DFT results

* a single Cl adatom on Ta(110): transition-state theory on r²SCAN+rVV10 (remark: this method missed its lab check on barriers) hopping rate per path in the easiest direction at 25 °C 410000 s⁻¹, hopping rate per path in the easiest direction at 100 °C 8.7e+06 s⁻¹, hopping rate per path in the easiest direction at 250 °C 2.8e+08 s⁻¹, hopping rate per path in the easiest direction at 400 °C 1.9e+09 s⁻¹